{"formula": "m-HfO2", "case": "La replacing Hf next to C replacing O, O site in a shell of 3 Hf, mean radius 2.08 Å, charge states +3 and +2 with net moments of 0 μB and 1 μB respectively", "xc": "HISS", "remark": "it has rearranged away from the named sites; this method missed its lab check", "charge-state transition level (2+/3+) referenced to the VBM [eV]": 3.57, "charge-state transition level (2+/3+) under the CBM [eV]": 3.01}
{"formula": "N2OSi2", "case": "oxygen recoil atom, sinoite-type, a > b > c, coordinated by 2 Si, 200-atom cell, T = 0 K, initial velocity along [-0.18 0.26 1], 61° from a bond vector toward a neighbor, aimed to miss the N atom 2.5 Å ahead by 1.3 Å", "xc": "r2SCAN molecular dynamics", "remark": "this method missed its lab check in oxides", "threshold displacement energy for any permanent damage [eV]": 18.0, "Ed (Frenkel defect, not necessarily of the primary knock-on atom) [eV]": 18.0}